Computed values

[DFT (r2SCAN)] hexagonal Zn4InGaO7 (No. 194), +1.2% (0001) biaxial strain: strain normal to the (0001) plane = -1.044 %
[hybrid DFT (HSE06)] Na4ZnAs2 (R-3m), -0.8% biaxial strain in the (0001) plane: strain normal to the (0001) plane = 0.241 %